DFT results

ZrRh2 (Fd-3m, cubic) by rSCAN → density of states within about 0.2 eV of the Fermi level 1.002 states/eV per atom
CrP (I41md), on the lattice of VP by GGA-PBEsol → density of states within about 0.2 eV of the Fermi level 0.917 states/eV per atom, mean Fermi velocity 2.219 10⁵ m/s, spin polarisation near the Fermi level 9.38 %, largest spin moment on one atom 0.461 μB
WC-type NbN by TM → density of states within about 0.2 eV of the Fermi level 0.102 states/eV per atom
AuAg (Pmmn) by HSE → density of states within about 0.2 eV of the Fermi level 0.257 states/eV per atom
KPt2As2 (I4/mmm, tetragonal), on the lattice of KCo2As2 by DFT-LDA → density of states within about 0.2 eV of the Fermi level 0.346 states/eV per atom
TaS2 (R-3m, rhombohedral), -2.4% biaxial strain in the (0001) plane by rVV10 → density of states within about 0.2 eV of the Fermi level 0.476 states/eV per atom, mean Fermi velocity 5.402 10⁵ m/s, energy relative to the unstrained cell 13.83 meV/atom, mean in-plane stress, positive in tension -4.730 GPa
IrRh2Zn (Cmmm, orthorhombic) by r²SCAN → density of states within about 0.2 eV of the Fermi level 0.798 states/eV per atom, mean Fermi velocity 4.789 10⁵ m/s, shear modulus (Hill average) 118.0 GPa, Young's modulus (Hill average) 307.3 GPa, Poisson's ratio (Hill average) 0.303, longitudinal speed of sound in a polycrystal 5.458 km/s
PtSb2 (Pnnm, orthorhombic) by GGA-PBEsol → density of states within about 0.2 eV of the Fermi level 0.249 states/eV per atom
NiB (Cmcm), -4.5% uniaxial strain along [010] by GGA-PBEsol → density of states within about 0.2 eV of the Fermi level 0.320 states/eV per atom, mean Fermi velocity 4.269 10⁵ m/s, energy relative to the unstrained cell 21.79 meV/atom, uniaxial stress, positive in tension -20.55 GPa
PtRhCu2 (Cmmm) by OFR2 → density of states within about 0.2 eV of the Fermi level 1.419 states/eV per atom, mean Fermi velocity 2.725 10⁵ m/s
CuGaAl (I4mm, tetragonal) by HSE → density of states within about 0.2 eV of the Fermi level 0.293 states/eV per atom, mean Fermi velocity 12.98 10⁵ m/s
Ba2TiSnSe6 (Fm-3m, cubic) by GGA-PBEsol (remark: doubtful) → density of states within about 0.2 eV of the Fermi level 0.406 states/eV per atom
CoPdNi4 (F-43m) by HSE → density of states within about 0.2 eV of the Fermi level 0.443 states/eV per atom, spin polarisation near the Fermi level -41.31 %, largest spin moment on one atom 2.136 μB
TaWRu4Pt2 (I4/mmm) by r²SCAN → density of states within about 0.2 eV of the Fermi level 0.515 states/eV per atom
CaScZn4 (Pmmm), +2% biaxial strain in the (001) plane by r²SCAN → density of states within about 0.2 eV of the Fermi level 0.550 states/eV per atom, energy relative to the unstrained cell 6.054 meV/atom, mean in-plane stress, positive in tension 2.454 GPa
TaCr2 (Fd-3m, cubic) by r²SCAN → density of states within about 0.2 eV of the Fermi level 0.848 states/eV per atom
Ti3SiC (Pm-3m, cubic), on the lattice of Ti3GaC by GGA-PBEsol → density of states within about 0.2 eV of the Fermi level 0.991 states/eV per atom, Drude plasma energy (mean over directions) 2.449 eV, resistivity times mean free path, ρλ (mean over directions) 16.92 10⁻¹⁶ Ω m²
Nb2TaC3 (Immm, orthorhombic) by DFT-LDA → density of states within about 0.2 eV of the Fermi level 0.339 states/eV per atom
Hf2TiNi (P4mm, tetragonal) by r²SCAN → density of states within about 0.2 eV of the Fermi level 1.038 states/eV per atom, mean Fermi velocity 2.413 10⁵ m/s, Drude plasma energy (mean over directions) 3.594 eV, Drude plasma energy (in the basal plane) 3.746 eV, Drude plasma energy (along c) 3.268 eV, resistivity times mean free path, ρλ (mean over directions) 11.41 10⁻¹⁶ Ω m²
NbCuNi6 (Cmmm, orthorhombic) by DFT-LDA → density of states within about 0.2 eV of the Fermi level 1.055 states/eV per atom
MgYPt2 (P4/mmm, tetragonal) by OFR2 → density of states within about 0.2 eV of the Fermi level 0.338 states/eV per atom, mean Fermi velocity 6.690 10⁵ m/s
TiVNb6 (P4/mmm, tetragonal) by HISS+SOC → density of states within about 0.2 eV of the Fermi level 1.217 states/eV per atom
Cu2Te (C2/m, monoclinic) by rVV10 → density of states within about 0.2 eV of the Fermi level 0.259 states/eV per atom
CoRu7 (Fm-3m, cubic) by HSE → density of states within about 0.2 eV of the Fermi level 0.785 states/eV per atom, shear modulus (Hill average) 225.5 GPa, Young's modulus (Hill average) 555.7 GPa, elastic constant C11 574.4 GPa, elastic constant C12 231.2 GPa, elastic constant C44 270.8 GPa
ZrWV4 (F-43m, cubic) by r²SCAN → density of states within about 0.2 eV of the Fermi level 1.477 states/eV per atom
In4AuSb5 (I-4, tetragonal) by GGA-PBEsol → density of states within about 0.2 eV of the Fermi level 0.474 states/eV per atom
CaAg3B (P-6m2, hexagonal), on the lattice of CaPt3B by GGA-PBEsol → density of states within about 0.2 eV of the Fermi level 0.399 states/eV per atom, Drude plasma energy (mean over directions) 5.942 eV, Drude plasma energy (in the basal plane) 4.040 eV, Drude plasma energy (along c) 8.559 eV, resistivity times mean free path, ρλ (mean over directions) 11.23 10⁻¹⁶ Ω m², resistivity times mean free path, ρλ (in the basal plane) 21.59 10⁻¹⁶ Ω m²
BaGa3Al4 (P4/mmm) by N12 → density of states within about 0.2 eV of the Fermi level 0.214 states/eV per atom
YRuIrGa2 (I-4m2, tetragonal) by PBEsol+SOC → density of states within about 0.2 eV of the Fermi level 0.412 states/eV per atom
HfTi2Zn3 (P-3m1, trigonal) by HSE → density of states within about 0.2 eV of the Fermi level 0.247 states/eV per atom
LuFe2Si2 (I4/mmm) by BLYP → density of states within about 0.2 eV of the Fermi level 0.933 states/eV per atom
W2Rh (Fd-3m, cubic), on the lattice of Cr2Rh by GGA-PBEsol → density of states within about 0.2 eV of the Fermi level 0.525 states/eV per atom